Calculated properties

We ran LDA on PBEsol geometries on randomly distributed Rh_Al substitutional defects in rhodium aluminide (Pm-3m, no. 221) (11.8 defects per 100 lattice sites, i.e. 24% of the Al sublattice) (remark: a cell changed shape, which a film might not allow) and found that its density of states at the Fermi level is 0.87 states/(eV atom). We ran PBEsol on randomly distributed O interstitials in iridium monosilicide (Pnma, no. 62) (concentration of 6.0 per 100 host sites) and found that its density of states at the Fermi level is 0.31 states/(eV atom). We ran r²SCAN on PBEsol geometries on randomly distributed N interstitials in tungsten silicide (I4/mmm, no. 139) (concentration of 5.8 per 100 host sites) and found that its density of states at the Fermi level is 0.13 states/(eV atom). We ran r2SCAN on a self-supporting film (orientation (110), thickness 1.4 nm) of elemental tantalum (Im-3m, no. 229) (6 monolayers) and found that its density of states at the Fermi level is 1.18 states/(eV atom). When a self-supporting film (orientation (100), thickness 0.77 nm) of iridium (Fm-3m, no. 225) (4 atomic layers thick, top surface covered by an ordered hydrogen overlayer at 6.7 atoms nm⁻²) is calculated with RPBE on rescaled r²SCAN geometries, the density of states at the Fermi level (per atom of the conductor) is 1.35 states/(eV atom). When Y lattice sites left vacant at random in Al-Y compound Al2Y (Fd-3m, no. 227) (5.9 defects per 100 lattice sites, i.e. 18% of the Y sublattice) is calculated with LDA on PBEsol geometries, the density of states at the Fermi level is 0.51 states/(eV atom). When a self-supporting film (orientation (110), thickness 4.02 nm) of Ir-Al compound IrAl (Pm-3m, no. 221) (19 monolayers) is calculated with PBEsol + non-self-consistent spin-orbit coupling on rescaled r²SCAN geometries, the density of states at the Fermi level is 0.214 states/(eV atom). When a self-supporting film (orientation (100), thickness 1.42 nm) of molybdenum (Im-3m, no. 229) (9 monolayers) is calculated with PBEsol + non-self-consistent spin-orbit coupling on rescaled r²SCAN geometries, the density of states at the Fermi level is 0.895 states/(eV atom). When a self-supporting film (orientation (111), thickness 1.23 nm) of cobalt disilicide (Fm-3m, no. 225) (atomic layers: 12, termination: Si on Co (both surfaces), as-cut outer layer spacing: 0.77 Å, adsorbate: O (ordered, top surface), coverage: 8.2 atoms/nm²) is calculated with PBEsol on rescaled r²SCAN geometries, the density of states at the Fermi level (per atom of the conductor) is 0.525 states/(eV atom). We ran r²SCAN on PBEsol geometries on randomly distributed Lu_Al substitutional defects in Al-Lu compound Al2Lu (Fd-3m, no. 227) (5.9 defects per 100 lattice sites, i.e. 9% of the Al sublattice) and found that its density of states at the Fermi level is 0.51 states/(eV atom). We ran r2SCAN on a self-supporting film (orientation (010), thickness 1.84 nm) of nickel monosilicide (Pnma, no. 62) (11 atomic layers thick, top surface covered by an ordered nitrogen overlayer at 3.5 atoms nm⁻²) and found that its density of states at the Fermi level (per atom of the conductor) is 0.282 states/(eV atom). We ran RPBE on rescaled r²SCAN geometries on a self-supporting film (orientation (111), thickness 0.4 nm) of zirconium(III) nitride (Fm-3m, no. 225) (3 atomic layers, symmetric Zr termination) and found that its density of states at the Fermi level is 0.714 states/(eV atom). We ran LDA on PBEsol geometries on randomly distributed Hf_Si substitutional defects in dihafnium silicide (I4/mcm, no. 140) (6.2 defects per 100 lattice sites, i.e. 19% of the Si sublattice) and found that its density of states at the Fermi level is 0.61 states/(eV atom). When an unsupported Ø 0.47 nm nanowire with [100] axial orientation, made of gold (Fm-3m, no. 225) (4 atoms per unit cell) is calculated with RPBE on rescaled r²SCAN geometries, the density of states at the Fermi level is 0.693 states/(eV atom). We ran RPBE on rescaled r²SCAN geometries on a self-supporting film (orientation (110), thickness 0.67 nm) of wolfram (Im-3m, no. 229) (3 atomic layers thick, top surface covered by an ordered nitrogen overlayer at 7 atoms nm⁻²) and found that its density of states at the Fermi level (per atom of the conductor) is 0.684 states/(eV atom). We ran r2SCAN on a self-supporting film (orientation (111), thickness 0.74 nm) of nickel monoaluminide (Pm-3m, no. 221) (9 atomic layers, symmetric Al termination) and found that its density of states at the Fermi level is 0.574 states/(eV atom). When randomly distributed Cl_N substitutional defects in titanium(III) nitride (Fm-3m, no. 225) (12.0 defects per 100 lattice sites, i.e. 24% of the N sublattice) is calculated with LDA on PBEsol geometries, the density of states at the Fermi level is 0.51 states/(eV atom). When antisite disorder in Al6Re (Cmcm) (long-range order parameter 0.75, where 1 is ordered and 0 random) is calculated with LDA on PBEsol geometries (remark: the perfect host distorts too), the density of states at the Fermi level is 0.34 states/(eV atom) and the energy above the perfect crystal is 0.091 eV/atom. We ran LDA on PBEsol geometries on randomly distributed Si_Ta substitutional defects in tantalum heminitride (P-3m1, no. 164) (6.1 defects per 100 lattice sites, i.e. 9% of the Ta sublattice) (remark: many defects may have changed form on relaxing; a cell changed shape, which a film might not allow) and found that its density of states at the Fermi level is 0.41 states/(eV atom). When a free-standing 3.03 nm thick (110) film of Cu (Fm-3m) (24 atomic layers) is calculated with RPBE on rescaled r²SCAN geometries, the density of states at the Fermi level is 0.301 states/(eV atom). When an unsupported Ø 0.81 nm nanowire with [100] axial orientation, made of ruthenium monosilicide (Pm-3m, no. 221) (12 atoms per unit cell, composition Ru6Si6) is calculated with PBEsol on rescaled r²SCAN geometries (remark: functionals differ widely on its moments; its moments gain little, and may vanish with more k-points), the density of states at the Fermi level is 0.879 states/(eV atom). When randomly distributed O interstitials in cobalt monoaluminide (Pm-3m, no. 221) (concentration of 2.8 per 100 host sites) is calculated with LDA on PBEsol geometries (remark: the interstitials may not be on their most stable site), the density of states at the Fermi level is 0.40 states/(eV atom). We ran PBEsol on randomly distributed O_N substitutional defects in tantalum(III) nitride (P-6m2, no. 187) (11.8 defects per 100 lattice sites, i.e. 24% of the N sublattice) and found that its density of states at the Fermi level is 0.36 states/(eV atom). We ran r²SCAN on PBEsol geometries on randomly distributed S_Al substitutional defects in ruthenium monoaluminide (Pm-3m, no. 221) (2.8 defects per 100 lattice sites, i.e. 6% of the Al sublattice) and found that its density of states at the Fermi level is 0.70 states/(eV atom).